Simulation summary

crystal	symmetry	case	theory	remark	work function [eV]	expt.
orthorhombic CaZn₃Se₄	Amm2, #38	(010) surface, 15.2 Å slab	r2SCAN meta-GGA	-	4.64	-
Li2Si	R-3m	(11-20) surface, 6.5 Å film	DFT-LDA	-	3.71	-
hexagonal Ta₂NbN₃	P6̄2m, #189	(101̄0) surface, 4.5 Å slab	DFT (PBEsol)	-	4.62	-
monoclinic TaWMo₂S₈	Cm, #8	2D sheet, layer number N = 1	r2SCAN+rVV10	-	5.92	-
tetragonal Si₃CGe₂	I4̄m2, #119	(100) surface, 7.2 Å slab	DFT (PBEsol)	-	4.73	-
MnP-type NiGe	-	(100) surface, 5.3 Å slab	DFT-LDA	-	4.44	-
hexagonal LaAu₂	P6/mmm, #191	(101̄1) surface, 5.4 Å slab	r2SCAN meta-GGA	-	3.35	-
cubic MoSi	P2₁3, #198	(001) surface, 7.3 Å slab	DFT-LDA	-	4.64	-
CsCl-type LuAu	-	(110) surface, 15.0 Å slab	DFT (PBE)	-	3.59	-
MoSSe	-	Cl substituting for Se in a sheet, 8.33% Cl	DFT (PBEsol)	doubtful	3.97	-
C40 NbSi₂	P6₂22, #180	(0001) surface, 8.8 Å slab	DFT (PBEsol)	-	4.05	NbSi2 (P6222): work function = 4.2 eV
rhombohedral VCoNiSi₃	R3m, #160	(112̄0) surface, 7.6 Å slab	DFT (PBE)	-	4.63	-
tetragonal SrCu₂Sb₂	P4/nmm, #129	(100) surface, 11.5 Å slab	vdW-DF	-	3.86	-
tetragonal CaMnSi	P4/nmm, #129	(100) surface, 5.8 Å slab	DFT-LDA	-	3.32	-
orthorhombic YVSi₂	Pmc2₁, #26	(010) surface, 10.7 Å slab	DFT-LDA	-	3.00	-
Heusler Co₂FeSi	-	(110) surface, 6.0 Å slab	DFT (PBE)	-	4.80	-
monoclinic Ru₂GeSi	P2₁, #4	(001) surface, 4.8 Å slab	DFT-LDA	-	4.81	-
orthorhombic ZrTiSi₂	Pmn2₁, #31	(010) surface, 20.1 Å slab	DFT (PBE)	-	2.55	-
rhombohedral LiGeSi	R3m, #160	(112̄0) surface, 9.7 Å slab	DFT (PBE)	-	4.26	-
AlB2-type MoB₂	-	(101̄1) surface, 6.1 Å slab	DFT-LDA	-	5.06	-
monoclinic RuPtGeSi	P2₁, #4	(001) surface, 14.8 Å slab	r2SCAN meta-GGA	-	4.43	-
trigonal TiNbAlC	P3̄m1, #164	(112̄0) surface, 4.6 Å slab	r2SCAN meta-GGA	-	3.73	-
half-Heusler ScAuSn	F-43m	(110) surface, 9.1 Å film	DFT (PBEsol)	-	4.11	-
B31 NiSi	-	(100) surface, 12.8 Å slab	PBE+D2	-	4.82	NiSi (Pnma): work function = 4.82 eV